Calculated properties

| compound | symmetry | system | theory | result |
|---|---|---|---|---|
| Zn2STe | P-4m2 | +0.8% uniaxial strain along [001] | PBEsol on HSE06 bands + SOC | directionally averaged electron mobility at 300 K 496.9 cm2/V·s; electron mobility parallel to the applied stress at 300 K 541.3 cm2/V·s; mean electron mobility transverse to the applied stress at 300 K 474.7 cm2/V·s; one-third of the trace of the hole mobility tensor at 300 K 161.3 cm2/V·s; hole mobility along the stress direction at 300 K 93.18 cm2/V·s; μp (⊥ stress, avg., 300 K) 195.4 cm2/V·s |
| Ta2VC | P63/mmc, no. 194 | - | r2SCAN+D3(BJ) | V/N 13.9 Å³ per atom |
| Au2MnGeS4 | I-4, no. 82 | - | GGA-PBEsol | net spin moment 0.00 Bohr magnetons per atom |
| KMgPCl6 | P312 | +2.4% biaxial strain in the (10-10) plane | GGA-PBEsol | calculated Eg^dir 3.203 eV |
| Nb3Sn2S5Se5 | P3m1, no. 156 | - | r2SCAN+D3(BJ) | enthalpy of formation -0.82 eV atom⁻¹ |
| NaCdAsO4 | I-4 | - | SevenNet-l3i5 (machine-learned potential) | enthalpy of formation -1.38 eV atom⁻¹ |
| Sn2Hg2ZnS5 | I-4m2 | - | r2SCAN meta-GGA | crystallographic density Dx 5.341 g/cc; ⟨dNN⟩ 2.568 Å; lattice parameter a 4.070 Å; cell parameter along the c axis 32.44 Å; mean bond length between the Sn site and its 4 nearest neighbours 2.772 Å |
| NbW2Si6 | C222, no. 21 | - | HSE12s | calculated bandgap energy 0.00 eV |
| TaVIr2O8 | Immm, no. 71 | -0.5% (001) biaxial strain | PET-OMat-S (machine-learned potential) | V/N 11.2 Å³ per atom |
| Cs4Na2Li2TeSe3 | Fmm2, no. 42 | at 6 GPa | B3LYP | V/N 28.3 Å³ per atom |
| ScIn2AlN4 | Amm2, no. 38 | at 12 GPa | PET-MAD-S 1.6 (machine-learned potential) | Tr(κL)/3 at 300 K 59.55 W/(m K); Tr(κL)/3 at 300 K with zero isotopic mass variance 59.96 W/(m K) |
| BiAlO3 | R-3, no. 148 | - | HSE06 hybrid DFT | calculated Eg^dir 4.624 eV |